Formula & Symmetry & System & Theory & Result \\
\hline
tetragonal Co2CaPAs & I4mm, No. 107 & - & PW91 & net spin moment 0.2 Bohr magnetons per atom \\
4H-Ge & - & - & DFT-r2SCAN & computed E_g 0.2 eV \\
orthorhombic TiZrPb2O6 & Pmm2, No. 25 & uniaxial strain ε = -1% along [001] & DFT-PBE & volume per atom 14 A^3/atom \\
Ni3Ga2Sn2 & Cm & - & MACE-MPA-0 (machine-learned potential) & lowest optical phonon frequency at Γ (imaginary shown as negative) 82.36 cm^-1 \\